First-principles data

According to DFT-PBEsol, TaCr5 (#191) has a volume per atom of 13 Å³/atom.

At the DFT-r2SCAN level, Sc2OSeF2 (#166) shows a volume per atom of 13 Å³/atom.